Calculations on EuZnIn [Imm2] (+1.6% biaxial strain in the (001) plane, other dimensions held) with DFT-PBEsol yield a spin polarization near the Fermi level of 72.47 %, a highest spin magnetic moment among all atomic sites of 6.829 μ_B, a strain energy of 4.277 meV atom⁻¹ and a direction-averaged in-plane stress σ_ip (positive for tension) of 1.740 GPa.